Simulation summary

When rhombohedral Bi2Te2Se(0001) on top of cubic Si(111) is calculated with r²SCAN+rVV10, the shortest nearest-neighbor distance across the interface is 2.60 Å.
We ran r²SCAN+rVV10 on orthorhombic FeAl3Si2(001) on top of tetragonal Cu2CdGeSe4(001) and found that its shortest nearest-neighbor distance across the interface is 2.33 Å and its interface dipole potential step ΔV is 0.768 eV.
When tetragonal NbAs(103) on top of tetragonal AlGaAs2(100) [zincblende (110)], fit 2 is calculated with r²SCAN+rVV10, the shortest nearest-neighbor distance across the interface is 2.42 Å and the interface dipole potential step ΔV is 0.280 eV.
When tetragonal TaMoN(001) on top of orthorhombic Ca2Si(100) is calculated with r²SCAN+rVV10, the shortest nearest-neighbor distance across the interface is 2.33 Å and the interface dipole potential step ΔV is 0.715 eV.
When rutile-type RuO2(100) on top of cubic BaF2(111), fit 3 is calculated with r²SCAN+rVV10, the shortest nearest-neighbor distance across the interface is 2.02 Å and the interface dipole potential step ΔV is 2.00 eV.
When hexagonal Ru(0001) on top of orthorhombic perovskite GdGaO3(110) is calculated with r²SCAN+rVV10, the shortest nearest-neighbor distance across the interface is 2.09 Å and the interface dipole potential step ΔV is 0.244 eV.
We ran r²SCAN+rVV10 on hexagonal Pt2B(0001) on top of cubic CdSe(110) and found that its shortest nearest-neighbor distance across the interface is 2.50 Å and its interface dipole potential step ΔV is 0.633 eV.
When MgCu2-type HfMo2(110) on top of orthorhombic perovskite YScO3(100) is calculated with r²SCAN+rVV10, the shortest nearest-neighbor distance across the interface is 2.01 Å and the interface dipole potential step ΔV is 1.23 eV.
We ran r²SCAN+rVV10 on Fd-3m HfW2(110) on Pnma LaGaO3(001) and found that its shortest nearest-neighbor distance across the interface is 2.06 Å and its interface dipole potential step ΔV is 0.306 eV.
When P63/mmc NbSe2(0001) on R-3c TeO3(11-20) is calculated with r²SCAN+rVV10, the shortest nearest-neighbor distance across the interface is 1.73 Å and the interface dipole potential step ΔV is -1.12 eV.
When P212121 As2O5(101) on Fd-3m C(111) is calculated with r²SCAN+rVV10, the shortest nearest-neighbor distance across the interface is 1.38 Å.
When body-centered cubic Na(110) on top of cubic TiPtGe(110) is calculated with r²SCAN+rVV10, the shortest nearest-neighbor distance across the interface is 2.94 Å and the interface dipole potential step ΔV is -1.51 eV.
When 3C-Ag(100) on top of orthorhombic LaOS(201) is calculated with r²SCAN+rVV10, the shortest nearest-neighbor distance across the interface is 2.25 Å and the interface dipole potential step ΔV is 0.848 eV.
When Pm-3n W(100) on Pm-3m Ca3SnO(100), fit 2 is calculated with r²SCAN+rVV10, the shortest nearest-neighbor distance across the interface is 1.98 Å and the interface dipole potential step ΔV is 3.01 eV.
We ran r²SCAN+rVV10 on P-3m1 ZrTe2(0001) on Fm-3m CaO(100) and found that its shortest nearest-neighbor distance across the interface is 3.35 Å and its interface dipole potential step ΔV is 0.659 eV.
When hexagonal Tb(10-11) on top of orthorhombic GeS(100) is calculated with r²SCAN+rVV10, the shortest nearest-neighbor distance across the interface is 2.74 Å and the interface dipole potential step ΔV is -0.813 eV.
We ran r²SCAN+rVV10 on R-3m Bi4Se3(0001) on Pnma BaBr2(001) and found that its shortest nearest-neighbor distance across the interface is 3.51 Å and its interface dipole potential step ΔV is -0.0342 eV.
When Fm-3m Ir(110) on F-43m LiZnN(110) is calculated with r²SCAN+rVV10, the shortest nearest-neighbor distance across the interface is 1.96 Å and the interface dipole potential step ΔV is 1.43 eV.
We ran r²SCAN+rVV10 on cubic Ir(100) on top of tetragonal CaHCl(001) and found that its shortest nearest-neighbor distance across the interface is 2.42 Å and its interface dipole potential step ΔV is 1.28 eV.
When tetragonal Sn(110) on top of hexagonal Pt2Si3(0001), fit 2 is calculated with r²SCAN+rVV10, the shortest nearest-neighbor distance across the interface is 2.71 Å.
We ran r²SCAN+rVV10 on tetragonal TiAl3(101) on top of hexagonal CdS(10-10), fit 2 and found that its shortest nearest-neighbor distance across the interface is 2.26 Å and its interface dipole potential step ΔV is -0.120 eV.
We ran r²SCAN+rVV10 on monoclinic TaSe3(001) on top of orthorhombic SrCaSn(100) and found that its shortest nearest-neighbor distance across the interface is 2.80 Å and its interface dipole potential step ΔV is 3.34 eV.
We ran r²SCAN+rVV10 on face-centered cubic Au(111) on top of orthorhombic YCuS2(001) and found that its shortest nearest-neighbor distance across the interface is 2.55 Å and its interface dipole potential step ΔV is 0.699 eV.
When Fm-3m TaN(100) on P4/mbm RbAlF4(001) is calculated with r²SCAN+rVV10, the shortest nearest-neighbor distance across the interface is 3.32 Å and the interface dipole potential step ΔV is 0.518 eV.
When cubic ScAl3(100) on top of monoclinic V2Se9(110) is calculated with r²SCAN+rVV10, the shortest nearest-neighbor distance across the interface is 2.44 Å and the interface dipole potential step ΔV is -1.13 eV.
When bct In(001) on top of cubic ScPtSb(110) is calculated with r²SCAN+rVV10, the shortest nearest-neighbor distance across the interface is 2.77 Å and the interface dipole potential step ΔV is 0.0792 eV.
We ran r²SCAN+rVV10 on fluorite-type PtIn2(111) on top of rhombohedral Ba2NF(0001) and found that its shortest nearest-neighbor distance across the interface is 2.27 Å and its interface dipole potential step ΔV is 1.39 eV.
We ran r²SCAN+rVV10 on fcc Co(100) on top of monoclinic ZnAs2(100) and found that its shortest nearest-neighbor distance across the interface is 2.30 Å and its interface dipole potential step ΔV is -0.122 eV.
We ran r²SCAN+rVV10 on Fm-3m Co2FeGa(110) on I-42d ZnSiAs2(110) and found that its shortest nearest-neighbor distance across the interface is 2.32 Å and its interface dipole potential step ΔV is 0.358 eV.
We ran r²SCAN+rVV10 on D019 Ti3Al(0001) on top of trigonal CaCd2P2(0001) and found that its shortest nearest-neighbor distance across the interface is 2.42 Å and its interface dipole potential step ΔV is 1.14 eV.
When P63/mcm Zr5Si3(10-11) on Pnma SnS(100) is calculated with r²SCAN+rVV10, the shortest nearest-neighbor distance across the interface is 2.49 Å and the interface dipole potential step ΔV is -0.552 eV.
We ran r²SCAN+rVV10 on cubic CoSi2(110) on top of orthorhombic GeSe(001) and found that its shortest nearest-neighbor distance across the interface is 2.25 Å and its interface dipole potential step ΔV is 0.703 eV.